{"formula": "MgCu2O4", "sg": "#88", "case": "element: Mg", "xc": "r2SCAN+U, harmonic", "one-dimensional root-mean-square displacement of magnesium at 298 K from r2SCAN+U [Å]": 0.094}
{"formula": "perovskite NiLuO3", "sg": "#62", "xc": "r2SCAN", "ΔEf [eV per atom]": -2.50}
{"formula": "Lu2MoCo2", "sg": "Immm", "xc": "r2SCAN", "ρ [g/cm^3]": 10.57, "formation energy with respect to competing phases [meV atom⁻¹]": 100, "atomisation energy per atom [eV per atom]": 4.82, "DOS at the Fermi level [per eV per atom]": 0.74}
{"formula": "Hf3Ti2NbN6", "sg": "Cm", "xc": "r2SCAN with the coupling to phonons", "linear specific heat coefficient at the r2SCAN level [mJ/(mol K²)]": 16.85}